DFT results

1. chernovite (YAsO$_{4}$), temperature: 300, mass of: As, mass: 31.0: Boltzmann equation in r2SCAN, with As's mass set to 31 share of the lattice thermal conductivity that is tunnelling between modes at 300 K by the Boltzmann equation in r2SCAN, with one element's mass changed 2.77 %, share of the heat-carrying phonons' scattering that is by four-phonon collisions at 300 K by the Boltzmann equation in r2SCAN, with one element's mass changed 7.3 %, free path beyond which half of the heat is carried at 300 K by the Boltzmann equation in r2SCAN, with one element's mass changed 45.2 nm, lattice thermal conductivity along a at 300 K by the Boltzmann equation in r2SCAN, with one element's mass changed 11.83 W/(m K), lattice thermal conductivity along b at 300 K by the Boltzmann equation in r2SCAN, with one element's mass changed 11.83 W/(m K), lattice thermal conductivity along c at 300 K by the Boltzmann equation in r2SCAN, with one element's mass changed 16.29 W/(m K)
2. tetragonal Fe3 Rh2 [I4/mmm, No. 139]: r2SCAN net magnetic moment 2.3 μB per atom [measured: Fe0.6Rh0.4 (alloy): saturation moment per atom = 2.26 μB (0 K)]
3. triclinic Se1 Si2 Te5 Tl4 [P-1, No. 2]: strained cells' levels (r2SCAN, without spin-orbit coupling) electrons' deformation potential 0.6 eV
4. Sr3Hf2O7 [Cmc21]: HSE06 calculated least direct gap 5.84 eV